First-principles data

oxygen-vacancy–nitrogen complex near the interface of SiO₂-capped polar Al₀.₂₅Ga₀.₇₅N, 1.0 Å into the amorphous SiO2 from interface 1, the metal face, (0001), of Al0.25Ga0.75N against SiO2
functional: TASK
remark: one site in one model; shallow levels aren't counted
charge state with minimum formation energy at the Al₀.₂₅Ga₀.₇₅N VBM: 2 e
stable charge state at the CBM of Al₀.₂₅Ga₀.₇₅N: -1 e

interfacial N dangling bond backed by two Si and one Ga, with H added, in Si₃N₄ on the polar faces of Al₀.₂₅Ga₀.₇₅N, 1.1 Å into the amorphous Si3N4 from interface 1, the metal face, (0001), of Al0.25Ga0.75N against Si3N4
functional: DFT-HSE06
remark: one site in one model; shallow levels aren't counted; a lower structure may be missing; the carrier is trapped on other atoms nearby
charge state with minimum formation energy at the Al₀.₂₅Ga₀.₇₅N VBM: 1 e
stable charge state at the CBM of Al₀.₂₅Ga₀.₇₅N: 0.00 e